Calculated properties

1. AgSbBr4 (P3m1): PBE+D3(BJ) density 4.883 g/cm³, mean distance to the nearest neighbour 2.770 Å, lattice constant a 4.791 Å, lattice constant c 9.397 Å, mean distance from the Br site to its 3 nearest neighbours 2.951 Å